Calculated properties

GaN (P63mc) with Cl on 2.78% of the N sites (1.2×10²¹ cm⁻³), periodic array of neutral dopants, at the undoped r2SCAN lattice, no spin-orbit coupling by TASK on r²SCAN geometries (remark: the same calculation in HSE06 missed its lab check) => band-filling shift of the absorption edge for as many electrons in the rigid bands of the dopant-free host 2.112 eV, electron optical mass (pristine host, rigid-band model, same carrier concentration) 0.574 m_e, unscreened plasma frequency ħω_p (rigid-band model of the undoped host, same electron density) 2.42 eV
heavily tin-doped InAs (F-43m, 1.1×10²¹ dopant atoms/cm³ on 6.25% of the arsenic sites), periodic array of neutral dopants, at the undoped r2SCAN+rVV10 lattice, no spin-orbit coupling by HSE06 on r²SCAN geometries (remark: this method missed its lab check) => ΔEBM (pristine host, rigid-band model, equal hole density) 0.592 eV, plasma effective mass of holes (undoped host, rigid bands, same carrier density) 0.477 m_e, unscreened free-carrier plasma energy from rigid emptying of the undoped host's valence bands to the same hole concentration 1.79 eV